IrPtSi<sub>2</sub>Y (No. 129) by r2SCAN meta-GGA -> stiffness matrix element C<sub>11</sub> 295 GPa, stiffness matrix element C<sub>12</sub> 123 GPa, stiffness matrix element C<sub>13</sub> 137 GPa, stiffness matrix element C<sub>33</sub> 270 GPa, stiffness matrix element C<sub>44</sub> 81.4 GPa, stiffness matrix element C<sub>66</sub> 95.2 GPa